According to r2SCAN shifted to the HSE06 gap, rhombohedral Sr3LaTa3O12 (space group R3m, #160) has a refractive index in the long-wavelength limit of 2.08, an ε_inf of 4.31, a n(589 nm) of 2.12, a birefringence in the long-wavelength limit of 0.054, an optical birefringence at 589 nm of 0.058 and a V-number of 33.